DFT results

[HISS] Cl on O's site in amorphous In-Ga oxide (In:Ga = 3:1) (remark: a learned potential made the glass; not checked against measurements): O vacancy filling energy standard deviation across sites (½Cl2 as the source, initial charge +2, final charge +1, Fermi energy at the CBM) = 0.66 eV